tetragonal Zn₄Pt₂Ba (P4₂/mnm, No. 136); DFT (PBEsol) (remark: without LO-TO splitting); highest zone-center phonon 194 cm-1
orthorhombic PbSr₂Ge₂ (Cmmm, No. 65); v2-sregTM; density of states within about 0.2 eV of the Fermi level 0.391 states/eV per atom